Task: estimate the MACE-MPA-0 (machine-learned potential) result for a (100)-oriented surface of MgPtIn4 (I4/mcm) (6.9 Å film).
Answer: surface energy 0.5 J/m²

Q: What does HSE06 hybrid DFT give for a (100)-oriented surface of Cd2HgS2Te (I-4m2) (4.3 Å film)?
A: The surface energy is 0.2 J/m².

Task: estimate the DFT (PBEsol) result for the (10-10) surface of La2AsTe (R-3m) (11.4 Å film).
Answer: surface energy 1.2 J/m²

Task: estimate the DFT (PBEsol) result for a (110)-oriented surface of Sr2MgAu (P4/mmm) (16.1 Å film).
Answer: surface energy 0.5 J/m²

Task: estimate the r²SCAN+D3(BJ)-ATM result for a (10-10)-oriented surface of Ti2Al (P-62m) (13.0 Å film).
Answer: surface energy 2.1 J/m²

Task: estimate the r2SCAN meta-GGA result for the (11-20) surface of ilmenite-type ZnSnO3 (R-3) (10.6 Å film) (remark: doubtful: the cell isn't fully relaxed).
Answer: surface energy 1.4 J/m²

Task: estimate the BLYP result for a (100)-oriented surface of Ca3Mg2In2 (Immm) (9.3 Å film).
Answer: surface energy 0.5 J/m²

Task: estimate the HSE06 hybrid DFT result for the (001) surface of tetragonal YC2 (I4/mmm) (12.3 Å film) (remark: doubtful: it includes the strain energy of another functional's geometry).
Answer: surface energy 1.1 J/m²

Task: estimate the PET-OMAD-S (machine-learned potential) result for a (110)-oriented surface of HfPdCuIn (F-43m) (13.6 Å film).
Answer: surface energy 1.5 J/m²

Q: What does LAK give for a (11-20)-oriented surface of LiGeBiTe3 (P3m1) (6.4 Å film) (remark: doubtful: it includes the strain energy of another functional's geometry)?
A: The surface energy is 0.3 J/m².

Task: estimate the DFT-LDA result for a (11-20)-oriented surface of Tl2GeF6 (P-3m1) (8.7 Å film) (remark: doubtful: it includes the strain energy of another functional's geometry).
Answer: surface energy 0.4 J/m²

Task: estimate the HSE06 hybrid DFT result for a (100)-oriented surface of In5P4Sb (Imm2) (8.5 Å film).
Answer: surface energy 0.6 J/m²

Task: estimate the HSE06 hybrid DFT result for a (11-20)-oriented surface of RaCd2P2 (P-3m1) (8.8 Å film).
Answer: surface energy 0.6 J/m²

Q: What does rVV10+SOC give for a (001)-oriented surface of NbVB (I4/mmm) (6.5 Å film)?
A: The surface energy is 3.1 J/m².

Task: estimate the HSE12+SOC result for the (110) surface of MgYAuAg (F-43m) (9.7 Å film) (remark: doubtful: it includes the strain energy of another functional's geometry).
Answer: surface energy 1.0 J/m²

Task: estimate the HSE06 hybrid DFT result for the (110) surface of Zn2SeTe (I-42d) (14.5 Å film).
Answer: surface energy 0.3 J/m²